| compound | space group | system | theory | result |
|---|---|---|---|---|
| Ba3ZrRu2O9 | P63/mmc | - | PBEsol+DMFT | max. long-lived d moment (PM state) 0.978 μB; maximum short-time (τ = 0) d-shell moment 1.681 μB |
| IrCo2Ni | I-4m2 | neutral iridium vacancy, calculated in a cell of 32 atoms | PBEsol+DMFT | max. long-lived d moment (PM state) 0.961 μB; maximum short-time (τ = 0) d-shell moment 1.698 μB |
| MnCo(100) | Pmma | thickness t = 11.6 Å | PBEsol+DMFT | max. long-lived d moment (PM state) 1.681 μB; maximum short-time (τ = 0) d-shell moment 2.644 μB; quasiparticle mass renormalization 2.055 |
| CrClBr2 | C2/m | two-dimensional (2D) nanosheet, 2L | PBEsol+DMFT | max. long-lived d moment (PM state) 3.115 μB; maximum short-time (τ = 0) d-shell moment 3.287 μB |
| ilmenite-type MgGeO3 | R-3 | substitutional titanium on the germanium site, 1/8 substitution | PBEsol+DMFT | max. long-lived d moment (PM state) 0.000 μB; maximum short-time (τ = 0) d-shell moment 1.150 μB |
| CrRh3 | P63/mmc | substitutional nickel on the chromium site, dopant: Ni, 16.7% | PBEsol+DMFT | max. long-lived d moment (PM state) 0.805 μB; maximum short-time (τ = 0) d-shell moment 2.305 μB |
| Fe4Al3Si | P4/mmm | - | PBEsol+DMFT | max. long-lived d moment (PM state) 0.529 μB; maximum short-time (τ = 0) d-shell moment 1.695 μB; quasiparticle mass renormalization 1.569 |
| VFe6Ga | P4/mmm | Al substituting for Ga, 1 in 4 | PBEsol+DMFT | max. long-lived d moment (PM state) 2.350 μB; maximum short-time (τ = 0) d-shell moment 2.628 μB |